Simulation summary

transition-state theory on optB88-vdW//r²SCAN+rVV10 (no better than guessing on published processes) run on clean Cu(111) compared with amorphous HfO2 with an OH density of 6.7 nm⁻², initial uptake of tetrakis(tert-butoxo)hafnium after the inhibitor butanethiol (100 Pa; a full layer wherever it stays), precursor at 10 Pa (remark: r2SCAN+rVV10 missed its lab check on sticking probabilities; first steps on ideal surfaces, not a film's selectivity; one patch of a glass that a learned potential made; the limits are for a further step that takes 1 s or no time; this approach missed its lab check on selectivity; uptake on Cu(111) is rough; uptake on HfO2 is rough) finished: lower limit of log10 of the uptake-rate ratio Cu(111)/HfO2 at 150 °C = -45.3, lower limit of log10 of the uptake-rate ratio Cu(111)/HfO2 at 250 °C = -25.5, upper end of the range of log10(rate on Cu(111) / rate on HfO2) for uptake at 150 °C = -9.7, upper end of the range of log10(rate on Cu(111) / rate on HfO2) for uptake at 250 °C = -7.3